compound; symmetry; system; theory; remark; result
CrO₈RbSe₂; P3̄, #147; FM configuration; DFT-PBEsol; -; calculated energy band gap 1.43 eV
ordered Rb₁.₅KLi₀.₅Bi; R3̄m, #166; -; TASK; -; calculated energy band gap 2.03 eV
GaHf₂Mn₃; R3̄m, #166; external pressure of 5 GPa; DFT (r2SCAN); -; volume per atom 13.9 Å³/atom
AgF₆Ti; P1̄, #2; -; DFT (r2SCAN); -; magnetization M 0.12 μ_B/atom
Sn3S2Te4; P3m1; -; TM; -; density of states N(E) averaged over approximately EF ± 0.2 eV 0.265 states/eV per atom
Al₁₀MgO₁₆; R3m, #160; +1.6% uniaxial deformation along [11̄00], cell otherwise fixed; DFT-PBEsol; -; calculated lowest direct bandgap 4.488 eV
Co₂FeNi; I4̄m2, #119; -; DFT (LDA); -; lowest zone-center optical phonon frequency (negative if imaginary) 215.0 cm^-1
CsAlS2; C2/c; -0.75% uniaxial strain along [010]; GW (G0W0 from HSE06); -; calculated energy band gap 5.68 eV
O₈Ti₃V; C222, #21; -2.25% biaxial strain parallel to (100); DFT-PBEsol; -; volume per atom 10.9 Å³/atom
ScInO3; Pmn21; on the lattice of YScO3; hybrid DFT (HSE06); -; calculated energy band gap 3.46 eV
Al₆LuY₂Zn₆; Fmmm, #69; -; hybrid DFT (HSE06); -; volume per atom 18.3 Å³/atom
ordered Sr₁.₅Ca₁.₅Zn; Pmm2, #25; -; PET-OMat-S (machine-learned potential); without LO-TO splitting; highest optical phonon frequency at Γ 154 cm^-1
TaFe; Pm-3m; spins parallel; mTASK; -; calculated energy band gap 0.00 eV
Ag₅Au₂; I4/mmm, #139; -2% biaxial strain parallel to (100); hybrid DFT (HSE06); -; calculated energy band gap 0.00 eV
Co₅Ir₂; R3̄m, #166; +2.25% biaxial strain parallel to (0001); DFT-PBEsol; -; volume per atom 12.2 Å³/atom
Cd₂Ge₃O₈; C2/m, #12; -; DD-RSH-CAM; -; calculated energy band gap 4.93 eV